First-principles data

At the DFT (r2SCAN) level, hexagonal Li2Gd2InSn in P-6m2 shows a magnetization M of 2.53 μ_B/atom.
According to DFT (r2SCAN), orthorhombic YMnCo4 in Cmmm has a magnetization M of 1.64 μ_B/atom.
According to DFT (PBE), Gd3SbO3 in C2/m has a magnetization M of 0.00 μ_B/atom.
According to DFT (r2SCAN), tetragonal Li2BeC in P4/nmm has a magnetization M of 0.00 μ_B/atom.
At the DFT (r2SCAN) level, cubic Cs2KScF6 in Fm-3m shows a magnetization M of 0.00 μ_B/atom.
At the DFT (r2SCAN) level, elpasolite K2NaVF6 (remark: the magnetic order is undecided) shows a magnetization M of 0.20 μ_B/atom.
At the r2SCAN+U level, trigonal MnSiF6 in P-31c (remark: the magnetic order is undecided) shows a magnetization M of 0.00 μ_B/atom.
According to DFT (r2SCAN), orthorhombic CsFeSnS3 in Fmm2 has a magnetization M of 0.00 μ_B/atom.
At the r2SCAN+U level, triclinic FeVO4·H2O in P-1 shows a magnetization M of 0.00 μ_B/atom.
According to r2SCAN+rVV10, LuCCl in C2/m has a magnetization M of 0.00 μ_B/atom.
According to r2SCAN+rVV10, hexagonal CdC6I2 in P6_3mc has a magnetization M of 0.00 μ_B/atom.
According to r2SCAN+U, orthorhombic MgMn2PdO6 in Cmmm has a magnetization M of 0.60 μ_B/atom.
According to DFT (r2SCAN), cubic MgNbRh2 in Fm-3m has a magnetization M of 0.00 μ_B/atom.
According to DFT (r2SCAN), orthorhombic Li7ONTe in Imma has a magnetization M of 0.00 μ_B/atom.
At the DFT (r2SCAN) level, NiTi2N3 in C2/m shows a magnetization M of 0.00 μ_B/atom.
At the r2SCAN+U level, orthorhombic Mo2O5 in Fddd shows a magnetization M of 0.00 μ_B/atom.
At the r2SCAN+rVV10 level, orthorhombic CsGdHgS3 in Cmcm shows a magnetization M of 0.00 μ_B/atom.
According to r2SCAN+rVV10, simple cubic Bi in Pm-3m has a magnetization M of 0.00 μ_B/atom.
According to DFT (r2SCAN), TiRuOsGe in F-43m has a magnetization M of 0.00 μ_B/atom.
At the DFT (r2SCAN) level, monoclinic Co5(PO4)3 in C2 shows a magnetization M of 0.00 μ_B/atom.
At the DFT (r2SCAN) level, trigonal Cs2Ba3Sn12 in P-31m shows a magnetization M of 0.00 μ_B/atom.
At the r2SCAN+rVV10 level, TlCu2NbS4 in Pbcm shows a magnetization M of 0.00 μ_B/atom.
At the rev-vdW-DF2 level, rhombohedral SnGeTe2 in R3m shows a magnetization M of 0.00 μ_B/atom.
According to r2SCAN+rVV10, tetragonal NbNi5I2 in I4/mmm has a magnetization M of 0.00 μ_B/atom.